Ta(NMe2)5 adsorbed on α-cristobalite SiO2(101) with 2.4 OSiMe3 and 2.4 OH per nm², molecular adsorption, coverage 0.61 nm⁻²
functional: RPBE-D3//r²SCAN+rVV10
remark: not checked against measurements; one of several forms of this termination
adsorption energy (negative if bound): -0.67 eV

surface-bound MoF6 on silicon-terminated Mo5Si3(110)
functional: r²SCAN+rVV10//rev-vdW-DF2
remark: the same calculation in rev-vdW-DF2 missed its lab check
adsorption energy (negative if bound): -2.25 eV
formation energy (against Mo(s), HF(g) and H2(g)): -3.79 eV

adsorbed CF4 on the clean p(2×2)-reconstructed Si0.5Ge0.5(100) surface with buckled dimers, molecular adsorption, coverage 0.82 nm⁻²
functional: rev-vdW-DF2//r²SCAN+rVV10
remark: the same calculation in r2SCAN+rVV10 missed its lab check; one random arrangement of the alloy
adsorption energy (negative if bound): -0.17 eV

XeF2 adsorbed on fluorinated α-Al2O3(0001), with 15.3 bridging F per nm², coverage 0.73 per nm², intact
functional: rev-vdW-DF2//r²SCAN+rVV10
remark: not checked against measurements
adsorption energy (negative if bound): -0.21 eV

dicobalt hexacarbonyl tert-butylacetylene adsorbed on a free monolayer of MoS2, molecular adsorption, coverage 0.72 nm⁻²
functional: ωB97M-V//r²SCAN+rVV10
remark: not checked against measurements
adsorption energy (negative if bound): -0.93 eV

MgCp2 adsorbed on bare C54-TiSi2(001), molecular adsorption, coverage 0.64 nm⁻²
functional: optB88-vdW
remark: not checked against measurements; partly dissociated, with a bond stretched by over 18%; the thin slab distorts; the surface is metastable, as it has a lower form
adsorption energy (negative if bound): -1.57 eV

NH3 adsorption on the pristine 2×1 diamond(100) surface with symmetric dimers, molecular adsorption, coverage 0.99 nm⁻²
functional: RPA@PBEsol//r²SCAN+rVV10
remark: this method missed its lab check
adsorption energy (negative if bound): -0.42 eV

HCHO on Ru(0001)
functional: rev-vdW-DF2
remark: this method missed its lab check
adsorption energy (negative if bound): -1.39 eV
formation energy (against CH4(g), H2O(g) and H2(g)): 0.94 eV

C2H4 on C2H5-covered, Al-terminated θ-CuAl2(001) (C2H5 coverage 4.1 nm⁻²), 1.46 nm² surface supercell
functional: optB88-vdW//rev-vdW-DF2
remark: the same calculation in rev-vdW-DF2 missed its lab check on clean surfaces; the surface itself rearranges
adsorption energy (negative if bound): -1.17 eV
change in adsorption energy from the clean surface (positive if weaker): 0.06 eV

AlMeCl2 adsorbed on bare Ge(100), with buckled dimers (p(2×2)), molecular adsorption, coverage 0.78 nm⁻²
functional: r²SCAN+rVV10
remark: this method missed its lab check; counts from the monomer, though the vapour can be largely dimers
adsorption energy (negative if bound): -1.69 eV

CH3CHNCH3 adsorbed on the (010) surface of ScSi with mixed Sc/Si termination (lattice parameters c < a < b)
functional: optB88-vdW//rev-vdW-DF2
remark: the same calculation in rev-vdW-DF2 missed its lab check; the program warned about an electronic state
adsorption energy (negative if bound): -1.66 eV
formation energy (against CH4(g), NH3(g) and H2(g)): 1.75 eV

Pt(MeCp)Me3 adsorbed on fluorinated monoclinic HfO2(001), with 7.6 bridging F per nm², molecular adsorption, coverage 0.95 nm⁻²
functional: HSE06-D3//r²SCAN+rVV10
remark: not checked against measurements; one of several forms of this termination; the surface is metastable, as it has a lower form
adsorption energy (negative if bound): -1.06 eV